Relaxed structures from a DFT study of an ordered monolayer of the phosphonic acid C6H7O3P (R-PO(OH)2 → RPO3H* + ½ H2, R = phenyl) on bare Mo(110)

They can include metastable forms, forms that only their symmetry keeps from distorting, and reference structures, such as a clean host or a free molecule. Many lattices were held, and may come from another functional. Learned potentials proposed many of the starting structures, and made any amorphous part.

A slab (12 C, 12 H, 28 Mo, 6 O and 2 P atoms), relaxed in rev-vdW-DF2 with the first 14 atoms held:
60
Lattice="4.538 10.2683 0 -3.6304 2.5671 0 0 0 36" pbc="T T F"
Mo -1.815 1.284 1
Mo -2.723 3.851 1
Mo 0 3.851 1
Mo -0.908 6.418 1
Mo 1.815 6.418 1
Mo 0.908 8.985 1
Mo 3.63 8.985 1
Mo 0 0 3.223
Mo -0.908 2.567 3.223
Mo -1.815 5.134 3.223
Mo 0.908 5.134 3.223
Mo 0 7.701 3.223
Mo 2.723 7.701 3.223
Mo 1.815 10.268 3.223
Mo 0 3.852 5.439
Mo 0.908 8.978 5.418
Mo -1.812 1.283 5.464
Mo -2.732 3.858 5.468
Mo -0.91 6.421 5.482
Mo 1.816 6.418 5.476
Mo 3.638 8.976 5.461
Mo 2.759 7.692 7.532
Mo -3.602 2.616 7.621
Mo -0.923 2.559 7.631
Mo -1.849 5.163 7.559
Mo 1.855 10.232 7.635
Mo 0.892 5.117 7.674
Mo 0.014 7.739 7.7
O -2.418 2.597 9.53
O 0.18 7.671 9.821
O 2.217 10.32 9.813
O 0.782 5.196 9.855
H 3.268 9.523 10.441
H 1.521 4.067 10.481
P 1.861 11.67 10.487
P 0.053 6.348 10.582
O -1.447 5.907 10.797
O 0.38 11.588 10.968
H 2.724 7.04 11.419
H -0.96 3.543 11.452
C -1.714 1.59 11.98
C -0.954 2.745 12.198
C 0.765 6.544 12.214
C 2.111 6.928 12.317
H 2.215 9.93 12.772
C 2.796 10.839 12.947
H -1.058 6.092 13.28
C -0.214 2.869 13.376
C -0.012 6.392 13.371
H 0.37 3.775 13.55
C 2.665 7.177 13.572
H 0.079 10.058 13.648
C 3.545 10.966 14.113
C -0.224 1.846 14.326
C 0.554 6.628 14.625
C 1.889 7.028 14.725
H 3.539 10.161 14.853
H 0.373 1.941 15.237
H -0.055 6.513 15.525
H 2.329 7.22 15.707
